First-principles data

Q: What does DFT (r2SCAN) give for Pt4TeSe3 in P-42m?
A: The volumetric mass density is 10.39 g/cm3, the cohesive energy of the solid is 4.40 eV atom⁻¹ and the DOS(E_F) is 0.027 per eV per atom.

Q: What does DFT (r2SCAN) give for NpTcB4 in Pbam, orthorhombic?
A: The formation energy per atom is -0.62 eV atom⁻¹.

Task: estimate the r2SCAN+D4 result for Ti2RhIrBi2 in P-4m2, tetragonal.
Answer: volumetric mass density 11.09 g/cm3 and formation energy with respect to competing phases 39 meV per atom

Q: What does DFT (r2SCAN) give for CaIr3Ge2 in P6/mmm, hexagonal?
A: The volumetric mass density is 12.24 g/cm3, the cohesive energy of the solid is 5.76 eV atom⁻¹ and the DOS(E_F) is 0.40 per eV per atom.

Q: What does DD-r2SCANH with spin-orbit coupling give for cesium strontium bromide in Cmcm, orthorhombic?
A: The lowest direct band-to-band transition energy minus band gap in DD-r2SCANH is 0.00 eV.

Q: What does DFT (r2SCAN) give for NaVO2 in C2/m, monoclinic?
A: The mean atomic volume is 10.3 Å3/atom.

Q: What does DFT (r2SCAN) give for ZrCu4Zn in F-43m, cubic?
A: The total magnetic moment per atom is 0.00 Bohr magnetons per atom.

Q: What does r2SCAN+rVV10 give for cesium hexafluorophosphate in R-3m, rhombohedral?
A: The lowest optical phonon frequency ω_opt(Γ) is -48 cm-1 and the maximum phonon frequency ω_max at Γ (with NAC) is 898 cm-1.

Task: estimate the DFT (r2SCAN) result for Fe7NiN2 in P4mm, tetragonal.
Answer: total magnetic moment per atom 1.99 Bohr magnetons per atom

Task: estimate the DFT (r2SCAN) result for NaScSe2 in Pmmn, orthorhombic.
Answer: volumetric mass density 4.08 g/cm3 and cohesive energy of the solid 4.34 eV atom⁻¹

Task: estimate the hybrid DFT (HSE06) result for CsPdF3 in P6_3/mmc, hexagonal.
Answer: total magnetic moment per atom 0.13 Bohr magnetons per atom

Task: estimate the r2SCAN+rVV10 result for NaCaLa2Sb3 in Cc, monoclinic.
Answer: formation energy per atom -1.21 eV atom⁻¹

Task: estimate the DFT-PBEsol result for MnFeS2 in Pccm (remark: the magnetic order is undecided).
Answer: total magnetic moment per atom 0.19 Bohr magnetons per atom

In the lab, Na3AlF6 (P21/c) shows a formation enthalpy of -3297 kJ/mol (cryolite, monoclinic, 298 K).
Task: estimate the r2SCAN+rVV10 result for cryolite (sodium aluminum fluoride).
Answer: formation energy per atom -3.46 eV atom⁻¹

Q: What does r2SCAN+D4 give for CNSF3 in Cmc2_1, orthorhombic?
A: The volumetric mass density is 2.04 g/cm3 and the formation energy with respect to competing phases is 578 meV per atom.

Q: What does DFT-PBE give for Na2HF in Pnma, orthorhombic?
A: The total magnetic moment per atom is 0.00 Bohr magnetons per atom.

Q: What does DFT (r2SCAN) give for SrGaSn in P63/mmc?
A: The calculated E_gap is 0.00 eV.

Task: estimate the DFT (r2SCAN) result for the (110) surface of B2 YAu in Pm-3m.
Answer: vacuum work function 3.34 eV

Q: What does DFT (r2SCAN) give for CsMgPO4 in Pnma?
A: The total magnetic moment per atom is 0.00 Bohr magnetons per atom.

Q: What does DFT (r2SCAN) give for SrPd2Zn in R-3m, rhombohedral?
A: The formation energy per atom is -0.66 eV atom⁻¹.

Task: estimate the DFT (r2SCAN) result for Pt2InSe3 in R-3m.
Answer: mean atomic volume 23.9 Å3/atom

Task: estimate the DFT (r2SCAN) result for GdBiSc2O6 in P2_1/m, monoclinic.
Answer: G-modulus 82 GPa and E-modulus 212 GPa

Task: estimate the r2SCAN+U result for KCoVO4 in I-4, tetragonal.
Answer: total magnetic moment per atom 0.00 Bohr magnetons per atom

Task: estimate the hybrid DFT (HSE06) result for Rb5AuSn4 in P-1.
Answer: calculated minimum direct band gap 1.41 eV

Q: What does DFT (r2SCAN) give for Pa2Ru5B4 in Fmmm, orthorhombic?
A: The total magnetic moment per atom is 0.00 Bohr magnetons per atom.

Q: What does DFT (r2SCAN) give for Fe3Mo5N8 in R3m, rhombohedral?
A: The volumetric mass density is 8.04 g/cm3, the formation energy with respect to competing phases is 90 meV per atom and the cohesive energy of the solid is 5.40 eV atom⁻¹.

Q: What does DFT-PBE give for BaFe2O3Se in P-31m, trigonal?
A: The mean atomic volume is 18.4 Å3/atom.

Task: estimate the PBE+U result for MnV2O5 in Cc, monoclinic.
Answer: volumetric mass density 4.49 g/cm3

In the lab, PbI2 (P-3m1) shows a formation enthalpy of -41.9 kcal/mol (298 K).
Q: What does r2SCAN+rVV10 give for lead(II) iodide in Pa-3, cubic?
A: The formation energy per atom is -0.69 eV atom⁻¹.

Experiment gives CrS (phase not stated) a formation enthalpy of -155.64 kJ/mol (298 K).
Task: estimate the DFT (r2SCAN) result for chromium monosulfide in P4_2/mmc, tetragonal.
Answer: formation energy per atom -0.79 eV atom⁻¹

Task: estimate the r2SCAN+rVV10 result for Na3Mn3BiP2 in P4/nmm.
Answer: highest magnetic moment on any atom 4.07 μ_B, magnetisation μ_0M 0.00 T and lowest energy among non-FM spin configurations, referenced to FM -446 meV per magnetic atom

Q: What does DFT-PBE give for Pd7Ga3 in C2/m?
A: The bulk modulus K is 152 GPa.